DFT results

Formula; System; Method; net Bader charge of the nitrogen atom in the ground state [e]; Final-state partial charge on N from Bader analysis, including the charge of the core hole [e]; ΔN_Bader of the adsorbate (core-hole state minus ground state, overestimates charge transfer)
clean monoclinic HfO₂(1̄11) surface; N atom (bonded to 2 C and Zr) of intact adsorbed ZrCp(NMe2)3, at a coverage of 0.76/nm²; r2SCAN on r2SCAN+rVV10 geometries; -1.25; -1.20; 0.18